Computed values

MoRh$_2$Zn (1 1 0) surface in P4/mmm, 5.9-Å-thick slab | r2SCAN meta-GGA | γ$_{surf}$: 2.49 J m⁻²
C$_2$GePbSi$_{16}$ in Cm | DFT (PBEsol) (remark: doubtful: the cells may differ in a second way, such as a distortion that only some of them made, so their differences needn't come from the stated change) | atomic volume: 19.1 Å³ per atom